Calculated properties

Task: estimate the HSE06 result for Pd6 Ta1 Zn1 (P4/mmm) (at 6 GPa).
Answer: V/N 14.5 Å^3/atom